{"formula": "cesium potassium gold antimonide (CsK₂Au₃Sb₂)", "sg": "R3̄m", "case": "species: O2, start: crystal", "xc": "DFT-r2SCAN", "energy given off on taking up O2 [eV per molecule]": 5.18, "mass that the first step takes up as O2 [%]": 2.9}
{"formula": "α-rubidium telluride", "xc": "r2SCAN+rVV10", "energy given off on taking up O2 [eV per molecule]": 4.22, "mass that the first step takes up as O2 [%]": 16.1}
{"formula": "thallium gallium disulfide", "sg": "I4/mcm", "xc": "r2SCAN+rVV10", "remark": "the crystal is unstable", "energy given off on taking up O2 [eV per molecule]": 4.17}
{"formula": "sodium telluride (Na₂Te₇)", "sg": "R3̄", "xc": "r2SCAN+rVV10", "remark": "the crystal is unstable", "energy given off on taking up O2 [eV per molecule]": 5.12}
{"formula": "rhodium iridium telluride (RhIrTe₄)", "sg": "Pmn2₁", "xc": "DFT-r2SCAN", "remark": "the crystal is unstable", "energy given off on taking up O2 [eV per molecule]": 2.81}
{"formula": "thallium tetrathiophosphate", "sg": "R3m", "xc": "DFT-r2SCAN", "remark": "the crystal is unstable", "energy given off on taking up O2 [eV per molecule]": 4.88}
{"formula": "scandium zirconium silicide (Sc₂Zr₃Si₄)", "sg": "P2₁/c", "case": "species: O2", "xc": "DFT-r2SCAN", "energy given off on taking up O2 [eV per molecule]": 12.12, "mass that the first step takes up as O2 [%]": 1.7}
{"formula": "rubidium thallium selenide (Rb₂Tl₂Se₅)", "sg": "C2/c", "xc": "r2SCAN+rVV10", "remark": "the crystal is unstable", "energy given off on taking up O2 [eV per molecule]": 3.56}